DFT results

- Sr<sub>6</sub>Pt<sub>2</sub>Ag in P-31m, no. 162: r²SCAN volume 39.8 Å³/atom